DFT results

ZrCp(NMe2)3 adsorbed on hydroxylated bixbyite In2O3(111), with 3.4 bridging OH per nm², molecular adsorption, coverage 0.56 nm⁻² / rev-vdW-DF2//r²SCAN+rVV10 (remark: not checked against measurements; a bond of the surface opens) / energy of adsorption, negative when adsorption is favorable: -1.09 eV
adsorbed BF3 on Si(111):Cl with every surface Si site bearing one Cl, molecular adsorption, coverage 0.87 nm⁻² / HSE06-D3//r²SCAN+rVV10 (remark: not checked against measurements) / energy of adsorption, negative when adsorption is favorable: -0.14 eV
NiCp(NO) adsorbed on Si-terminated NiSi2(111) precovered with 5.2 I per nm², 1.15 nm² cell / r²SCAN+rVV10//rev-vdW-DF2 (remark: the same calculation in rev-vdW-DF2 missed its lab check on clean surfaces; an adsorbed state may be short-lived) / Ead (negative = bound): -0.96 eV
CH3 adsorbed on Si-terminated NbSi2(10-12) precovered with 13.7 Si per nm², 1.53 nm² cell / optB88-vdW//rev-vdW-DF2 (remark: the same calculation in rev-vdW-DF2 missed its lab check on clean surfaces; the surface itself rearranges; the layer rearranges into a higher form than its reference, and a lower one may exist; the layer has a lower arrangement that the search missed) / Ead (negative = bound): -2.86 eV / weakening of adsorption relative to the clean surface (positive if weaker): -0.38 eV
Cl2 on freestanding 1L-WS2, molecular adsorption, coverage 0.72 nm⁻² / ωB97M-V//r²SCAN+rVV10 (remark: not checked against measurements) / energy of adsorption, negative when adsorption is favorable: -0.16 eV
atomic Br on bare m-ZrO2 (-111), 0.75/nm² coverage / ωB97M-V//r²SCAN+rVV10 (remark: not checked against measurements) / energy of adsorption, negative when adsorption is favorable: -0.92 eV / E(adsorbate/surface) − E(surface) − ½E(Br2): 0.10 eV
CH3CH(CH3)OH(ads) on O-precovered Ru(0001) with an O areal density of 9.8 × 10^14 cm⁻², slab area 1.02 × 10⁻¹⁴ cm² per cell / rev-vdW-DF2 (remark: this method missed its lab check on clean surfaces) / Ead (negative = bound): -1.23 eV / weakening of adsorption relative to the clean surface (positive if weaker): -0.32 eV
hexafluoroacetylacetone (enol) adsorbed on Ge(100)-(2×1), with one OH and one H on each dimer, and every OH on the same side of the row, molecular adsorption, coverage 0.78 nm⁻² / ωB97M-V//r²SCAN+rVV10 (remark: not checked against measurements; at best metastable, as a reacted form is lower in r2SCAN+rVV10) / energy of adsorption, negative when adsorption is favorable: -0.69 eV
C2H2 adsorbed on Si-terminated Mo3Si(110) precovered with 11.8 N per nm², slab area 1.35 × 10⁻¹⁴ cm² per cell / optB88-vdW//rev-vdW-DF2 (remark: the same calculation in rev-vdW-DF2 missed its lab check on clean surfaces; the surface itself rearranges; the layer rearranges into a higher form than its reference, and a lower one may exist; the layer has a lower arrangement that the search missed; may include a further rebuilding of the surface) / Ead (negative = bound): -2.35 eV / weakening of adsorption relative to the clean surface (positive if weaker): -0.15 eV
Si2H6 adsorbed on fluorinated bixbyite Y2O3(111), with 3.1 bridging F per nm², coverage 0.52 per nm², intact / HSE06-D3//r²SCAN+rVV10 (remark: not checked against measurements) / energy of adsorption, negative when adsorption is favorable: -0.98 eV
H2O on Si-precovered (14.4 Si/nm²) Ru/Si-terminated CsCl-type RuSi(110), slab area 0.97 × 10⁻¹⁴ cm² per cell / rev-vdW-DF2 (remark: this method missed its lab check on clean surfaces) / Ead (negative = bound): -0.20 eV
MoCl5 adsorbed on fluorinated anatase TiO2(101), with 5.2 terminal F and 5.2 bridging F per nm², coverage 0.86 per nm², intact / HSE06-D3//r²SCAN+rVV10 (remark: not checked against measurements; the program warned about an electronic state; the gap nearly closes, so it's sensitive to the cell and method) / energy of adsorption, negative when adsorption is favorable: -0.59 eV